First-principles data

compound & space group & method & calculated bandgap [eV] \\
\hline
La$_{6}$Sc$_{2}$SO & #225 & HSE & 0.00 \\
ZrAg$_{5}$Ga & #123 & r²SCAN & 0.00 \\